Calculated properties

crystal; space group; theory; formation energy from the elements [eV atom⁻¹]
ordered Mg0.8Zn0.2S; No. 160; PBEsol; -1.29